Calculated properties

Formula, Space group, Functional, Result
Sc2MgIr2, Immm, DFT (r2SCAN), mean Bader charge on scandium atoms 1.59 e; mean Bader charge on magnesium atoms 1.52 e; mean Bader charge on iridium atoms -2.35 e
Sr2Zn5Ge3, P4mm, DFT (r2SCAN), Sr-4d N(EF) per eV per Sr atom 0.28; Zn-3d N(EF) per eV per Zn atom 0.010; Ge-4s N(EF) per eV per Ge atom 0.018; Ge-4p N(EF) per eV per Ge atom 0.35
Np2H2IBr3, P3m1, hybrid DFT (HSE06), theoretical Eg 3.21 eV
RbGd2Ag3Te5, Cmcm, r2SCAN+rVV10, mean Bader charge on rubidium atoms 0.80 e; mean Bader charge on silver atoms 0.10 e; mean Bader charge on gadolinium atoms 1.74 e; mean Bader charge on tellurium atoms -0.92 e
CuMnAsO6, P-31c, hybrid DFT (HSE06), theoretical Eg 0.93 eV
CsLiAs, C2/m, r2SCAN+rVV10, theoretical Eg 0.94 eV
EuY2Se4, Pnma, r2SCAN+rVV10 shifted to the HSE06 gap, refractive index at 589 nm for light polarized along a 2.69; refractive index along the b axis at 589 nm 2.49; nc(589 nm) 2.61
TiCo4Ga3, I4/mmm, DFT (r2SCAN), mean Bader charge on titanium atoms 1.37 e; mean Bader charge on cobalt atoms -0.48 e; mean Bader charge on gallium atoms 0.19 e
C10H12N2O, P-1, r2SCAN+rVV10, energy above hull (E_hull) 183 meV/atom; atomisation energy per atom 4.82 eV atom⁻¹; volumetric mass density 1.33 g/cc
Ti4NbNi4P4, I4/m, DFT (r2SCAN), second-order elastic constant C16 -9.0 GPa
C26H8F2N4S4, P-1, r2SCAN+rVV10, theoretical Eg 0.45 eV
Cu2MnInS4, I-42m, DFT (r2SCAN), theoretical energy gap for the semiconducting spin direction 1.63 eV